DFT results

Mg$_{2}$ScZn (space group P4mm)
functional: r²SCAN
resistivity times mean free path, ρλ (along c): 13.10 10⁻¹⁶ Ω m²

ordered Mg$_{0.2}$Cd$_{0.8}$Te (space group I$\bar{4}$m2), biaxially strained by -3% in the (001) plane
functional: PET-OMat-S (machine-learned potential)
lowest optical phonon at the zone centre (negative if imaginary): 27.88 cm⁻¹